Computed values

Compound  Symmetry  System  Functional  Remark  Result
Al3Ni3PtCo  P4mm, tetragonal  -  DFT-HSE06  -  density of states N(E) averaged over approximately E_F ± 0.4 eV 0.348 states/eV per atom
Cu4PdSr2Sb3  C222, orthorhombic  -  r²SCAN+SOC  -  density of states N(E) averaged over approximately E_F ± 0.4 eV 0.273 states/eV per atom
Ni5Pd2Pt  Pmm2, orthorhombic  -  r²SCAN+rVV10  doubtful: the cells may be in different spin or electronic states, so their differences needn't come from the stated change  density of states N(E) averaged over approximately E_F ± 0.4 eV 1.131 states/eV per atom; spin polarisation in the vicinity of the Fermi level -72.06 %
CaPd6In6  C2/m  -  r²SCAN+D3(BJ)+SOC  -  density of states N(E) averaged over approximately E_F ± 0.4 eV 0.451 states/eV per atom
rutile VO2  -  Rh incorporated on the vanadium sublattice, site fraction 1/8  r²SCAN-L  -  density of states N(E) averaged over approximately E_F ± 0.4 eV 0.409 states/eV per atom; spin polarisation in the vicinity of the Fermi level 88.77 %; total spin magnetic moment of the cell 5.99 μB; largest atomic spin magnetic moment 1.148 μB
Rh9HfSc2  P4/mmm, tetragonal  Lu incorporated on the Sc sublattice, site fraction 1/8  DFT-HSE06  -  density of states N(E) averaged over approximately E_F ± 0.4 eV 0.591 states/eV per atom
TaZr3S8  R-3m, rhombohedral  Bi incorporated on the Ta sublattice, site fraction 1/4  r²SCAN+rVV10+SOC  -  density of states N(E) averaged over approximately E_F ± 0.4 eV 0.251 states/eV per atom
Ta4CN  C2/m, monoclinic  neutral N antisite on the C site, 36 atoms/cell  DFT-HSE06  -  density of states N(E) averaged over approximately E_F ± 0.4 eV 0.338 states/eV per atom